Simulation summary

Task: estimate the r²SCAN+rVV10//rev-vdW-DF2 result for the surface reaction Al(CH₃)₃I_ads → Al(CH₃)₂I_ads + CH₃_ads over Mo(111) (remark: the same calculation in rev-vdW-DF2 missed its lab check; only an estimate, as no saddle converged; further bonds break past the saddle; the top lies below the separated reactants or products).
Answer: forward barrier Ea,fwd, referenced to the adsorbed reactant -0.04 eV

Q: What does optB88-vdW//rev-vdW-DF2 give for AlH(CH₃)I(ads) → AlH(CH₃)(ads) + I(ads) on Al/Cu-terminated η2-CuAl(001) in the b < c < a axis setting (remark: the same calculation in rev-vdW-DF2 missed its lab check)?
A: The forward barrier Ea,fwd, referenced to the adsorbed reactant is 0.18 eV and the transition-state energy relative to the gas-phase reactant is -2.06 eV.

Task: estimate the rev-vdW-DF2 result for the reaction NiCpN* → Ni(Cp)* + N* on Al-terminated NiAl(100) (remark: this method missed its lab check).
Answer: forward barrier Ea,fwd, referenced to the adsorbed reactant 0.45 eV

Task: estimate the optB88-vdW//rev-vdW-DF2 result for the bond scission of adsorbed CH₃CHCHCH₂ that gives CH₂CHCHCH₂* and H* on iridium (100) (remark: the same calculation in rev-vdW-DF2 missed its lab check).
Answer: forward barrier Ea,fwd, referenced to the adsorbed reactant 0.46 eV

Q: What does r²SCAN+rVV10//rev-vdW-DF2 give for splitting of CHCCCHCHC* into CCHCHC* and CHC* on the (211) face of rhodium with preadsorbed oxygen at 5.6 × 10¹⁴ cm⁻² (surface cell area 1.07 nm²) (remark: the same calculation in rev-vdW-DF2 missed its lab check on clean surfaces' barriers; the layer rearranges into a higher form than its reference, and a lower one may exist; the search may have missed a lower arrangement of the layer; the slab's lower magnetic state isn't used)?
A: The forward barrier Ea,fwd, referenced to the adsorbed reactant is 1.11 eV, the transition-state energy relative to the separately adsorbed products is 1.66 eV and the coverage-induced shift of the transition-state energy from its clean-surface value, both relative to the gas phase is 1.35 eV.

Task: estimate the r²SCAN+rVV10//rev-vdW-DF2 result for the reaction Ru(PhEt)(chd)* → Ru(cyclo[C(CH2CH2)CHCHCHCHCH])(chd)* + H* on Ru(10-15) precovered with 11.8 H per nm² (1.69 nm² cell, PhEt: ethylbenzene, chd: 1,3-cyclohexadiene) (remark: the same calculation in rev-vdW-DF2 missed its lab check on clean surfaces' barriers; an adsorbate's ring lies on the surface, and has nearly left its metal).
Answer: forward barrier Ea,fwd, referenced to the adsorbed reactant 0.87 eV

Q: What does r²SCAN+rVV10//rev-vdW-DF2 give for the reaction Al(CH3CH(CH2)CH3)2F* → Al(CH3CH(CH2)CH3)2* + F* on Al-terminated Ni2Al3(10-11) (remark: the same calculation in rev-vdW-DF2 missed its lab check)?
A: The forward barrier Ea,fwd, referenced to the adsorbed reactant is 0.68 eV and the transition-state energy relative to the gas-phase reactant is -1.61 eV.

Q: What does r²SCAN+rVV10//rev-vdW-DF2 give for the reaction Ta(HN(CH3)2)(N(CH3)2)4(NH2)* → Ta(N(CH3)2)4(NH2)* + HN(CH3)2* on N-terminated ε-TaN(10-11) (remark: the same calculation in rev-vdW-DF2 missed its lab check)?
A: The forward barrier Ea,fwd, referenced to the adsorbed reactant is 0.34 eV.

Task: estimate the r²SCAN+rVV10//rev-vdW-DF2 result for the reaction HfCp2(NH)* → HfCp2N* + H* on Hf/N-terminated HfN(100) (remark: the same calculation in rev-vdW-DF2 missed its lab check; an adsorbate's ring lies on the surface, and has nearly left its metal).
Answer: forward barrier Ea,fwd, referenced to the adsorbed reactant 1.83 eV

Task: estimate the optB88-vdW//rev-vdW-DF2 result for the reaction AlH(N(CH3)3)* → Al(N(CH3)3)* + H* on Al/Cu-terminated θ-CuAl2(101) (remark: the same calculation in rev-vdW-DF2 missed its lab check).
Answer: forward barrier Ea,fwd, referenced to the adsorbed reactant 0.31 eV

Q: What does optB88-vdW//rev-vdW-DF2 give for the reaction Ni(iPr-amd)2* → Ni(iPr-amd)* + iPr-amd* on Ni/Si-terminated NiSi(111) precovered with 3.9 Cl per nm² (1.54 nm² cell, iPr-amd: N,N'-diisopropylacetamidinate) (remark: the same calculation in rev-vdW-DF2 missed its lab check on clean surfaces' barriers; the surface itself rearranges; the layer rearranges into a higher form than its reference, and a lower one may exist; an adsorbed state may be short-lived; the saddle has no imaginary mode on a rigid slab; the search may have missed a lower arrangement of the layer)?
A: The forward barrier Ea,fwd, referenced to the adsorbed reactant is 0.42 eV.

Task: estimate the rev-vdW-DF2 result for the reaction SiHCl3* → SiCl3* + H* on Si-terminated tetragonal MoSi2(112) precovered with 14.5 F per nm² (1.24 nm² cell) (remark: this method missed its lab check on clean surfaces' barriers; the surface itself rearranges; the layer has a lower arrangement that the search missed; the layer rearranges into a higher form than its reference, and a lower one may exist; may include a further rebuilding of the surface).
Answer: forward barrier Ea,fwd, referenced to the adsorbed reactant 1.65 eV

Task: estimate the rev-vdW-DF2 result for the surface reaction HCl(ads) → Cl(ads) + H(ads) on Al/Ru-terminated RuAl(110) (remark: this method missed its lab check; the saddle is mainly another motion than the bond's breaking).
Answer: forward barrier Ea,fwd, referenced to the adsorbed reactant 0.01 eV and transition-state energy relative to the gas-phase reactant -0.40 eV

Task: estimate the rev-vdW-DF2 result for SiBrCH₃* dissociation to CH₃* and SiBr* on the Si termination of ZrSi₂(021) (c < a < b setting) (remark: this method missed its lab check).
Answer: forward barrier Ea,fwd, referenced to the adsorbed reactant 1.36 eV

Task: estimate the rev-vdW-DF2 result for the reaction Sc(Me-amd)Cp2* → Sc(cyclo[CCHCHCHCH])(Me-amd)(Cp)* + H* on Al/Sc-terminated Al3Sc(111) precovered with 15.3 Al per nm² (2.03 nm² cell, Me-amd: N,N'-dimethylacetamidinate) (remark: this method missed its lab check on clean surfaces' barriers; the surface itself rearranges; the layer rearranges into a higher form than its reference, and a lower one may exist; the barrier may be too low, as DFT didn't follow the whole path; only an estimate, as no saddle converged).
Answer: forward barrier Ea,fwd, referenced to the adsorbed reactant 0.73 eV and transition-state energy relative to the gas-phase reactant -0.24 eV

Task: estimate the RPBE//rev-vdW-DF2 result for the reaction Sc(MeCp)2* → Sc(MeCp)* + (MeCp)* on Sc/Si-terminated ScSi(010) (axes c < a < b) (remark: a much lower path may exist; DFT didn't follow the whole path).
Answer: forward barrier Ea,fwd, referenced to the adsorbed reactant 1.29 eV

Task: estimate the RPBE//rev-vdW-DF2 result for the reaction Al(N(CH3)2)3Br* → Al(N(CH3)2)2Br* + N(CH3)2* on Al-terminated D023-ZrAl3(110).
Answer: forward barrier Ea,fwd, referenced to the adsorbed reactant 0.34 eV

Task: estimate the optB88-vdW//rev-vdW-DF2 result for Cl transfer to the surface (NiCl₂* → NiCl* + Cl*) on the Si-terminated NiSi₂(111) slab with a preadsorbed I layer of 6.1 atoms nm⁻² (surface cell area 1.15 nm²) (remark: the same calculation in rev-vdW-DF2 missed its lab check on clean surfaces' barriers; a bond is so stretched that an adsorbate may be little more than its pieces; further bonds break past the saddle).
Answer: forward barrier Ea,fwd, referenced to the adsorbed reactant 0.11 eV

Task: estimate the optB88-vdW//rev-vdW-DF2 result for F transfer to the surface (MoF₅* → MoF₄* + F*) on the Si-terminated Mo₃Si(110) slab with a preadsorbed I layer of 5.2 atoms nm⁻² (surface cell area 1.35 nm²) (remark: the same calculation in rev-vdW-DF2 missed its lab check on clean surfaces' barriers).
Answer: forward barrier Ea,fwd, referenced to the adsorbed reactant 0.54 eV, transition-state energy relative to the gas-phase reactant -1.69 eV and coverage-induced shift of the transition-state energy from its clean-surface value, both relative to the gas phase 1.01 eV

Task: estimate the RPBE//rev-vdW-DF2 result for the reaction Co(CH3CH(CH3)NCHCNCH(CH3)CH3)* → Co* + CH3CH(CH3)NCHCNCH(CH3)CH3* on Co/Si-terminated CoSi(100) precovered with 12.8 Si per nm² (surface cell area 1.56 nm²) (remark: the surface itself rearranges; the path may rise further; only an estimate, as no saddle converged).
Answer: forward barrier Ea,fwd, referenced to the adsorbed reactant 1.47 eV

Q: What does optB88-vdW//rev-vdW-DF2 give for the reaction Ni(CH2CHCH2)(Cp)* → Ni(Cp)* + CH2CHCH2* on Ni-terminated δ-Ni2Si(100) (axes b < a < c) (remark: the same calculation in rev-vdW-DF2 missed its lab check; an adsorbate's ring lies on the surface, and has nearly left its metal; the saddle is mainly another motion than the bond's breaking)?
A: The forward barrier Ea,fwd, referenced to the adsorbed reactant is 0.14 eV.

Task: estimate the rev-vdW-DF2 result for SiH₂Cl₂(ads) → SiH₂Cl(ads) + Cl(ads) on Si-terminated PtSi(011), axes b < a < c, at an Si precoverage of 15.8 nm⁻² (surface cell area 1.58 nm²) (remark: this method missed its lab check on clean surfaces' barriers; the search may have missed a lower arrangement of the layer).
Answer: forward barrier Ea,fwd, referenced to the adsorbed reactant 0.54 eV and transition-state energy relative to the gas-phase reactant 0.12 eV

Q: What does rev-vdW-DF2 give for H scission step SiHOC(CH₃)(CHC(CH₃)(O))* → SiOC(CH₃)(CHC(CH₃)(O))* + H* on the (111) facet of Pt (remark: this method missed its lab check)?
A: The forward barrier Ea,fwd, referenced to the adsorbed reactant is 0.44 eV.

Q: What does RPBE//rev-vdW-DF2 give for the reaction Co(tmeda)* → Co(CH3N(CH2)CH2CH2N(CH3)CH3)* + H* on Al/Co-terminated CoAl(110) precovered with 5.5 AlCl per nm² (0.91 nm² cell, tmeda: tetramethylethylenediamine) (remark: an adsorbed state may be short-lived)?
A: The forward barrier Ea,fwd, referenced to the adsorbed reactant is 1.64 eV and the transition-state energy relative to the separately adsorbed products is 0.59 eV.